First-principles data

Compound, Symmetry, Case, Method, Remark, Formation energy [eV]
AgCuSnTe₃, "P2₁/m, No. 11", "neutral Te antisite on the Ag site (Te_Ag), 24-atom host supercell, chemical potentials taken from the elemental phases", PBEsol, -, 0.5
Ti₂MoPd, "Fm3̄m, No. 225", "neutral missing Pd atom (v_Pd), 32-atom host supercell, chemical potentials taken from the elemental phases", PBEsol, -, 3.5
ordered Sn₀.₃₁₂₅Ge₀.₆₈₇₅, "P1, No. 1", "neutral missing Sn atom (v_Sn) (site 1 of 5), in the germanium-rich limit, using a cell of 48 atoms", r2SCAN, -, 0.6
Ga4NPAs2, Amm2, "neutral As vacancy, 32-atom cell, from the pure elements", r2SCAN, -, 2.2
WRh₃, "C2/m, No. 12", "neutral N at an interstitial site (Nᵢ), in the rhodium-rich limit, using a cell of 32 atoms", PBEsol, -, 0.9
CdZnGeO4, Cm, "neutral O vacancy (site 1 of 8), 28-atom cell, from the pure elements", SevenNet-l3i5+D3(BJ) (machine-learned potential), -, 3.7
In₄Ga₃Sb₇, "Imm2, No. 44", "neutral missing Ga atom (v_Ga) (site 3 of 3), 28-atom host supercell, chemical potentials taken from the elemental phases", r2SCAN+D4, doubtful: it includes the strain energy of another functional's geometry, 2.6
CeNiB₄, "I4/mmm, No. 139", "neutral missing B atom (v_B) (4-fold site), 24-atom host supercell, chemical potentials taken from the elemental phases", WC, doubtful: it includes the strain energy of another functional's geometry, 2.9
Hf₃Zr₂CN₄, "R3m, No. 160", "neutral C antisite on the N site (C_N) (site 2 of 4), 30-atom host supercell, chemical potentials taken from the elemental phases", PET-OMAD-S (machine-learned potential), -, 1.8
Pd₂Cu₃, "C2/m, No. 12", "neutral O at an interstitial site (Oᵢ), in the copper-rich limit, using a cell of 30 atoms", r2SCAN, -, 0.2
Ti₄CrCN₄, "R3̄m, No. 166", "neutral H at an interstitial site (Hᵢ), 40-atom host supercell, chemical potentials taken from the elemental phases", PBEsol, -, 1.4
Sc4SeS3, Cmmm, "neutral Se vacancy, 32-atom cell, from the pure elements", r2SCAN, -, 3.8
Pb₃SnSSe₃, "Pmm2, No. 25", "neutral missing Pb atom (v_Pb) (site 1 of 3), 32-atom host supercell, chemical potentials taken from the elemental phases", MS2, doubtful: it includes the strain energy of another functional's geometry, 1.4
NbRh₅Si, "P4/mmm, No. 123", "neutral N at an interstitial site (Nᵢ), 28-atom host supercell, chemical potentials taken from the elemental phases", HSE06, doubtful: it includes the strain energy of another functional's geometry, 0.3
Sr₂CaIn₂As₄, "P1̄, No. 2", "neutral In antisite on the As site (In_As) (next to 1 Ca, 3 In and 3 Sr), 36-atom host supercell, chemical potentials taken from the elemental phases", HSE06, doubtful: it includes the strain energy of another functional's geometry, 2.1
La₃CrAlS₇, "P6₃, No. 173", "neutral missing La atom (v_La), 24-atom host supercell, chemical potentials taken from the elemental phases", r2SCAN+rVV10, -, 6.9
Lu₄Rh₇Ge₆, "Im3̄m, No. 229", "neutral Rh self-interstitial (Rhᵢ), 34-atom host supercell, chemical potentials taken from the elemental phases", r2SCAN+SOC, doubtful: it includes the strain energy of another functional's geometry, 2.6
Hf₅NbN₆, "P6̄m2, No. 187", "neutral H at an interstitial site (Hᵢ), 48-atom host supercell, chemical potentials taken from the elemental phases", HSE06, doubtful: it includes the strain energy of another functional's geometry, 0.3
LaHfNO₂, "I2₁2₁2₁, No. 24", "neutral missing N atom (v_N), 30-atom host supercell, chemical potentials taken from the elemental phases", r2SCAN+D3(BJ), doubtful: it includes the strain energy of another functional's geometry, 4.8
ordered In₀.₅Ga₀.₅S, "I4/mcm, No. 140", "neutral S self-interstitial (Sᵢ), 32-atom host supercell, chemical potentials taken from the elemental phases", r2SCAN+SOC, doubtful: it includes the strain energy of another functional's geometry, 1.8
LaPd₉In₂, "P4/mmm, No. 123", "neutral missing Pd atom (v_Pd) (site 2 of 4), 24-atom host supercell, chemical potentials taken from the elemental phases", HSE06, doubtful: it includes the strain energy of another functional's geometry, 1.3
inverse Heusler Fe₂CoSi, -, "neutral missing Co atom (v_Co), 32-atom host supercell, chemical potentials taken from the elemental phases", PBEsol, -, 1.3
TiMo5PtAl, Pmm2, "neutral Al-on-Ti antisite, 32-atom cell, from the pure elements", SevenNet-l3i5 (machine-learned potential), -, 0.7
ordered Hf₀.₈Ti₀.₂S₀.₈Se₁.₂, "P3m1, No. 156", "neutral missing Se atom (v_Se) (site 2 of 6), 45-atom host supercell, chemical potentials taken from the elemental phases", rVV10, -, 3.4
RhPt3Pd3, R-3, "neutral Pd-on-Pt antisite, 28-atom cell, from the pure elements", PBEsol, -, 0.1
In₃GaAl₂Sb₆, "P2, No. 3", "neutral missing In atom (v_In) (site 1 of 2), 24-atom host supercell, chemical potentials taken from the elemental phases", PBEsol, -, 2.3
CsCaMnCl₆, "C2, No. 5", "neutral Cu at an interstitial site (Cuᵢ), 27-atom host supercell, chemical potentials taken from the elemental phases", HSE06, doubtful: it includes the strain energy of another functional's geometry, -1.7
Hf₅TiC₆, "P4/mmm, No. 123", "neutral missing Hf atom (v_Hf) (site 3 of 3), 48-atom host supercell, chemical potentials taken from the elemental phases", r2SCAN, -, 9.6
Ti2NbSi2, P4/mbm, "neutral Si vacancy, 30-atom cell, from the pure elements", HSE06, doubtful: it includes the strain energy of another functional's geometry, 3.9
PVS4, P-1, "neutral S interstitial, 36-atom cell, from the pure elements", SevenNet-l3i5 (machine-learned potential), doubtful: it includes the strain energy of another functional's geometry, 1.7
SrAgAl₆, "P4/mmm, No. 123", "neutral missing Sr atom (v_Sr), 32-atom host supercell, chemical potentials taken from the elemental phases", PBEsol, -, 3.0
β1-K₂ThF₆, -, "neutral missing F atom (v_F) (10-fold site), 27-atom host supercell, chemical potentials taken from the elemental phases", r2SCAN+D4, doubtful: it includes the strain energy of another functional's geometry, 6.7